Simulation summary

Task: estimate the r2SCAN+rVV10 result for the band of the bend of CH bonded to two C and Hf (the 5th highest in wavenumber of 5 such; 3 modes per cell) at the reacting site before the step O-Hf(C5H5)(NMe2)2* → O-HfH(C5H5)(NMe2)* + MeN=CH2 (earlier: HfCp(NMe2)3 binds at O-H and loses NMe2 as HNMe2) on α-cristobalite SiO2(101) with 4.9 single silanols per nm² (1.6 nm² cell) (remark: not checked against measurements).
Answer: per-cell infrared absorption intensity for light polarized normal to the surface 41 km/mol

Task: estimate the DFT-PBEsol result for the band of the antisymmetric deformation of CH3 bonded to C (2 modes per cell) at the reacting site after the step Si-H* + Si(nPr)Cl3 → Si-Si(nPr)Cl2* + HCl on Si(100)-(2×1), with one H on each dimer atom (1.2 nm² cell) (remark: not checked against measurements; the product may have lower forms; rough, from few k-points).
Answer: in-plane infrared intensity Ix + Iy per cell 9.9 km/mol

Q: What does DFT-PBEsol give for the band of the torsion of CH3 bonded to N (mixed with the skeletal bend at Hf bonded to three N and Si; motion of the slab's own bonds; 4 modes per cell) at the reacting site after the step Si-H* + Hf(NMe2)4 → Si-Hf(NMe2)3* + HNMe2 on Si0.5Ge0.5(100)-(2×1), with one H on each dimer atom (1.2 nm² cell) (remark: not checked against measurements; one random arrangement of the alloy; the product may have lower forms)?
A: The per-cell infrared absorption intensity for light polarized normal to the surface is 12 km/mol.

Q: What does DFT-PBEsol give for the band of the bend of CH bonded to two C and Hf (the 8th highest in wavenumber of 8 such; one mode per cell) at the reacting site after the step O-H* + Hf(MeCp)2Me(OMe) → O-Hf(MeCp)2(OMe)* + CH4 on hydroxylated α-Al2O3(0001) slab bearing 15.3 bridging OH per square nanometer of surface (1.4 nm² surface cell) (remark: not checked against measurements; the product may have lower forms; rough, from few k-points)?
A: The in-plane infrared intensity Ix + Iy per cell is 24 km/mol.

Task: estimate the DFT-PBEsol result for the band of the Ru-O stretch of O bonded to Mo and Ru (one mode per cell) at the reacting site after the step MoOCl4 → MoOCl3* + Cl* on uncovered (0001) face of ruthenium (1.0 nm² surface cell) (remark: not checked against measurements; the product may have lower forms).
Answer: per-cell infrared absorption intensity for light polarized normal to the surface 1.2 km/mol

Q: What does DFT-PBEsol give for the band of the N-H stretch of weakly hydrogen-bonded NH bonded to three Al (6 modes per cell) on saturated AlN(10-10) with one Al–NH2 bond per topmost Al and one N–H bond per topmost N (0.9 nm² surface cell) (remark: not checked against measurements; rough, from few k-points)?
A: The in-plane infrared intensity Ix + Iy per cell is 1700 km/mol.

Q: What does r2SCAN+rVV10 give for the band of the bend of OH bonded to Hf (one mode per cell) at the reacting site before the step O-H* + WF6 → O-WF5* + HF on hydroxylated m-HfO2(-111) surface (OH coverage: 2.3 nm⁻² terminal, 2.3 nm⁻² bridging) (1.3 nm² surface cell) (remark: not checked against measurements)?
A: The per-cell infrared absorption intensity for light polarized normal to the surface is 23 km/mol.

Q: What does rev-vdW-DF2 give for the band of the antisymmetric Si-H stretch of SiH3 bonded to Si (one mode per cell) at the reacting site after the step SiH4(g) → SiH3* + H* (at an atom of a step's edge and the lower terrace's nearest (bare Si and bare C); with very narrow terraces) on otherwise H-covered 4H-SiC(000-1) with bilayer steps (2.6 nm² surface cell) (remark: not checked against measurements; the product may have lower forms)?
A: The per-cell infrared absorption intensity for light polarized normal to the surface is 0.0 km/mol.

Q: What does DFT-PBEsol give for the band of the symmetric Mo-O stretch of O bonded to In and Mo (mixed with the skeletal bend at In bonded to six O; one mode per cell) at the reacting site after the step O-H* + MoO2Cl2 → O-MoO2Cl* + HCl on hydroxylated bixbyite-phase In2O3(111) with 3.4 × 10¹⁴ bridging OH per cm² (1.8 nm² surface cell) (remark: not checked against measurements; noisy force constants; the product may have lower forms; rough, from few k-points)?
A: The in-plane infrared intensity Ix + Iy per cell is 14 km/mol.

Q: What does r2SCAN+rVV10 give for the band of the umbrella of CH3 bonded to N (mixed with the antisymmetric deformation of CH3 bonded to N; 4 modes per cell) at the reacting site after the step N-H* + SiMe2(NMe2)2 → N-SiMe(NMe2)2* + CH4 on β-Si3N4(0001) with 6.0 NH2 and 6.0 NH per nm² (1.5 nm² cell) (remark: not checked against measurements; the product may have lower forms)?
A: The per-cell infrared absorption intensity for light polarized normal to the surface is 1.5 km/mol.